DFT results

* reaction MoCpN(CO)* → MoCpN* + CO* on Mo(110): rev-vdW-DF2 Mo-C distance in the transition state (breaking bond) 2.83 Å, magnitude of the transition state's imaginary frequency (rigid slab) 47 cm-1, net Bader charge on the adsorbate in the transition state -1.43 e, zero-point correction to the forward barrier 0.00 eV
* the reaction MoH2Cp2* + H* → MoH2(Cp)* + CpH* on Mo/N-terminated β-Mo2N(001): rev-vdW-DF2 (remark: the saddle is only one stage's, and another may be higher; DFT didn't follow the whole path) Mo-C distance in the transition state (breaking bond) 2.46 Å, C-H distance in the transition state (forming bond) 1.40 Å, magnitude of the transition state's imaginary frequency (rigid slab) 932 cm-1, net Bader charge on the adsorbate in the transition state -1.06 e, zero-point correction to the forward barrier 0.05 eV
* surface reaction Mo((CH₃)₃CN)(ads) → Mo(ads) + (CH₃)₃CN(ads) on Mo₃Si(110) (Si termination): rev-vdW-DF2 Mo-C distance in the transition state (breaking bond) 2.82 Å, magnitude of the transition state's imaginary frequency (rigid slab) 60 cm-1, net Bader charge on the adsorbate in the transition state -0.90 e, zero-point correction to the forward barrier -0.03 eV
* fragmentation of adsorbed Mo(CO)₅ into Mo(CO)₄ and CO adspecies on Si-terminated t-MoSi₂(112): rev-vdW-DF2 Mo-C distance in the transition state (breaking bond) 2.65 Å, magnitude of the transition state's imaginary frequency (rigid slab) 20 cm-1, net Bader charge on the adsorbate in the transition state -0.78 e, zero-point correction to the forward barrier -0.04 eV